First-principles data

## Mg2AgAu5 [Pbam]
r2SCAN results
average atomic basin volume of magnesium from Bader analysis: 5.7 Å^3
average atomic basin volume of silver from Bader analysis: 17.7 Å^3
average atomic basin volume of gold from Bader analysis: 21.9 Å^3

## Na2LiUSe4 [Fmmm]
r2SCAN results
average atomic basin volume of sodium from Bader analysis: 9.5 Å^3
average atomic basin volume of lithium from Bader analysis: 4.1 Å^3
average atomic basin volume of uranium from Bader analysis: 19.9 Å^3
average atomic basin volume of selenium from Bader analysis: 37.7 Å^3

## Sc2ON [C2/c]
r2SCAN results
average atomic basin volume of scandium from Bader analysis: 9.1 Å^3
average atomic basin volume of oxygen from Bader analysis: 12.6 Å^3
average atomic basin volume of nitrogen from Bader analysis: 13.9 Å^3

## Cu₂ScAs₂ [P-3m1, no. 164]
r2SCAN results
average atomic basin volume of scandium from Bader analysis: 11.1 Å^3
average atomic basin volume of copper from Bader analysis: 13.6 Å^3
average atomic basin volume of arsenic from Bader analysis: 23.6 Å^3

## Y₅PSe₄ [I4/mmm, no. 139]
r2SCAN results
average atomic basin volume of yttrium from Bader analysis: 16.0 Å^3
average atomic basin volume of phosphorus from Bader analysis: 31.5 Å^3
average atomic basin volume of selenium from Bader analysis: 31.5 Å^3

## Al₃Au₄Ca₂Ge [P-4m2, no. 115]
r2SCAN results
average atomic basin volume of calcium from Bader analysis: 14.3 Å^3
average atomic basin volume of gold from Bader analysis: 31.4 Å^3
average atomic basin volume of aluminum from Bader analysis: 9.2 Å^3
average atomic basin volume of germanium from Bader analysis: 19.6 Å^3

## Sc3Ag3Au2 [P-62m]
r2SCAN results
average atomic basin volume of scandium from Bader analysis: 11.3 Å^3
average atomic basin volume of silver from Bader analysis: 23.5 Å^3
average atomic basin volume of gold from Bader analysis: 26.2 Å^3

## ZnPd₂Mg₂Sc [Pmc2₁, no. 26]
r2SCAN results
average atomic basin volume of scandium from Bader analysis: 11.7 Å^3
average atomic basin volume of magnesium from Bader analysis: 6.8 Å^3
average atomic basin volume of palladium from Bader analysis: 32.0 Å^3
average atomic basin volume of zinc from Bader analysis: 17.5 Å^3

## sodium trisilicate (Na₂Si₃O₇) [C2/c, no. 15]
r2SCAN results
average atomic basin volume of sodium from Bader analysis: 8.3 Å^3
average atomic basin volume of silicon from Bader analysis: 2.7 Å^3
average atomic basin volume of oxygen from Bader analysis: 13.9 Å^3

## Ba₃SbAs [P2₁/c, no. 14]
r2SCAN+rVV10 results
average atomic basin volume of barium from Bader analysis: 32.4 Å^3
average atomic basin volume of antimony from Bader analysis: 59.0 Å^3
average atomic basin volume of arsenic from Bader analysis: 47.6 Å^3

## Ga₂In₂Ag₇ [C2/m, no. 12]
r2SCAN results
average atomic basin volume of silver from Bader analysis: 18.9 Å^3
average atomic basin volume of indium from Bader analysis: 20.5 Å^3
average atomic basin volume of gallium from Bader analysis: 16.4 Å^3

## Cs₂SbBr₅ [I4mm, no. 107]
r2SCAN+rVV10 results
average atomic basin volume of cesium from Bader analysis: 38.5 Å^3
average atomic basin volume of antimony from Bader analysis: 24.6 Å^3
average atomic basin volume of bromine from Bader analysis: 39.4 Å^3

## SnPu₃Rb₃Se₈ [R-3m, no. 166]
r2SCAN+rVV10 results
average atomic basin volume of rubidium from Bader analysis: 29.1 Å^3
average atomic basin volume of plutonium from Bader analysis: 21.6 Å^3
average atomic basin volume of tin from Bader analysis: 18.8 Å^3
average atomic basin volume of selenium from Bader analysis: 37.8 Å^3

## Nb₂Mg₂AgO₈ [P-1, no. 2]
r2SCAN results
average atomic basin volume of silver from Bader analysis: 15.0 Å^3
average atomic basin volume of magnesium from Bader analysis: 4.8 Å^3
average atomic basin volume of niobium from Bader analysis: 9.4 Å^3
average atomic basin volume of oxygen from Bader analysis: 14.0 Å^3

## FeCu₅S₄ [Pm, no. 6]
r2SCAN results
average atomic basin volume of copper from Bader analysis: 12.5 Å^3
average atomic basin volume of iron from Bader analysis: 12.0 Å^3
average atomic basin volume of sulfur from Bader analysis: 21.0 Å^3

## RhSc₂Si₃ [P6₃/mmc, no. 194]
r2SCAN results
average atomic basin volume of scandium from Bader analysis: 11.0 Å^3
average atomic basin volume of rhodium from Bader analysis: 22.6 Å^3
average atomic basin volume of silicon from Bader analysis: 18.6 Å^3